compound, symmetry, functional, me* [mₑ]
CdHg2ZnTe4, P3m1, HSE06, 0.05
NaZn2AlSe3S, Cm, LDA, 0.16